{"compound": "amorphous form of InGaZnO4", "system": "In atom (bonded to 5 O at 2.03 to 2.22 Å), non-defective cell, melt-quench realization 1", "method": "DFT (r2SCAN)", "remark": "such values missed their lab check, which had only other elements; a learned potential made the glass", "¹¹⁵In nuclear quadrupole coupling constant (C_Q) [MHz]": 187, "asymmetry ηQ of the quadrupole coupling tensor": 0.81}
{"compound": "a-SiO2 with OH coverage of 4.1 nm⁻²", "system": "surface O atom (bonded to 2 Si, and to Hf of the adsorbate; 2.3 Å below the adsorbate-free surface's top heavy atom) beside intact adsorbed Hf(OMe)4, adsorption density 0.69 nm⁻²", "method": "r2SCAN on r2SCAN+rVV10 geometries", "remark": "one small patch, and a learned potential made the glass; the surface is metastable, as it has a lower form", "Bader atomic charge q(O) in the electronic ground state [e]": -1.60, "Bader charge of O with the core hole (hole charge included) [e]": -0.93}
{"compound": "Ta(NtBu)(NEt2)3 adsorbed on hydroxylated anatase TiO2(001), with 4.7 terminal OH per nm²", "system": "coverage 0.39 per nm², intact", "method": "RPBE-D3//r2SCAN+rVV10", "remark": "not checked against measurements; the real surface's reconstruction is left out; at best metastable, as a reacted form is lower in r2SCAN+rVV10", "adsorption energy, negative when adsorption is favourable [eV]": -1.48}
{"compound": "reaction Ru(PF3)5(g) + 15 H2O(g) → Ru(s) + 15/2 O2(g) + 5 PH3(g) + 15 HF(g)", "method": "ωB97M-V with measured sublimation enthalpies", "remark": "this method missed its lab check", "heat of reaction at 298 K (ΔH) [eV]": 46.75}